DFT results

Calculations on TaPdBaKO6 in R3m with r2SCAN+rVV10 yield an E_form of -2.4 eV atom⁻¹.
Calculations on a neutral missing zirconium atom in Zr3TeO8 in Pca2_1 (zirconium chemical potential at its upper limit) with r2SCAN yield an energy of formation of 11.4 eV.
Calculations on KSrAuTe in P4/mmm with r2SCAN+rVV10 yield an E_form of -1.1 eV atom⁻¹.
Calculations on the (310) surface of Ac2GaAlO6 in P4/mmm with r2SCAN yield a surface energy σ of 1.5 J/m2.
Calculations on Ni6NbSi in Pm-3m with r2SCAN yield a net magnetization of 0.0 μB/atom.
With r2SCAN, we obtain for Sn2Mn6C3 in P4_2/m a bulk modulus K of 109 GPa.
Calculations on Sc7Pb2N6 in P6_3/mmc (non-spin-polarized) with r2SCAN+rVV10 yield a V/N of 14 Å³/atom.
Calculations on ZnBiBa2O6 in Fm-3m with r2SCAN yield an E_form of -1.9 eV atom⁻¹.
With r2SCAN, we obtain for the (01-15) surface plane of V2Pb2SrO8 in R-3m (remark: perhaps lowered by a distortion) a surface energy σ of 0.4 J/m2.
With r2SCAN+rVV10, we obtain for the (001) surface plane of BBO (BaB2O4) in C2/c an ionisation energy of 5.5 eV.
With r2SCAN, we obtain for UTh2Gd2O10 in Immm a formation energy of a surface O vacancy of 2.76 eV.
With r2SCAN, we obtain for IrGaPr2O6 in P2_1/c (remark: 4f moments left out) a net magnetization of 0.0 μB/atom.
With HSE06, we obtain for CdTa2O6 in P-31m a V/N of 13 Å³/atom.
With r2SCAN+rVV10, we obtain for a neutral missing strontium atom in Ir2SrAs2 in P3_221 (strontium chemical potential at its upper limit) an energy of formation of 4.0 eV.
With r2SCAN, we obtain for the (11-20) surface plane of PtCa3O6 in R-3 (remark: perhaps lowered by a distortion) a surface energy σ of 1.2 J/m2.
Calculations on Sn4NiLi4O12 in I2_12_12_1 with r2SCAN yield a V/N of 11 Å³/atom.